First-principles data

Calculations on GaInAg2Te2Se2 (C2) with r2SCAN+rVV10 yield a heat of formation of -0.40 eV atom⁻¹.
With PBEsol, we obtain for Cd3Nb2Ta7P6S6 (P-62m) a heat of formation of -0.96 eV atom⁻¹.
Calculations on Be23Zn8PbTe32 (P-42m) with r²SCAN yield a heat of formation of -0.45 eV atom⁻¹.
Calculations on Bi3O4I (P2/c) with r2SCAN+rVV10 yield a heat of formation of -1.27 eV atom⁻¹.
With r²SCAN, we obtain for Mo6NiTe8 (P-1) a heat of formation of -0.19 eV atom⁻¹.
With r²SCAN, we obtain for Na2Ba2(O2)3 (C2/m) a heat of formation of -1.71 eV atom⁻¹.
Calculations on LiRb2SbCl6 (Fm-3m) with r2SCAN+rVV10 yield a heat of formation of -1.80 eV atom⁻¹.
With r²SCAN, we obtain for ZnRuMo8 (C2/m) a heat of formation of 0.04 eV atom⁻¹.
With r²SCAN, we obtain for Au2Ta8C7 (P-3m1) a heat of formation of -0.60 eV atom⁻¹.
Calculations on MoEu2O6 (C2/c) with r²SCAN yield a heat of formation of -2.83 eV atom⁻¹.
Calculations on Au2MgP2S6 (C2) with r2SCANh yield a heat of formation of -0.51 eV atom⁻¹.
With r²SCAN, we obtain for Na2PtO2 (Immm) a heat of formation of -1.25 eV atom⁻¹.
With r²SCAN, we obtain for Ac2Si2S7 (P21/c) a heat of formation of -1.63 eV atom⁻¹.
With r²SCAN, we obtain for Hf4As8O27 (P21) a heat of formation of -2.06 eV atom⁻¹.
With r2SCAN+rVV10, we obtain for NaAs (P21/c) a heat of formation of -0.51 eV atom⁻¹. Experimentally, NaAs (P212121) has a formation enthalpy of -96.2 kJ/mol, or -0.499 eV/atom (single crystal, 298.15 K).
With r²SCAN, we obtain for Be3ZnSe4 (Pmn21) a heat of formation of -0.90 eV atom⁻¹.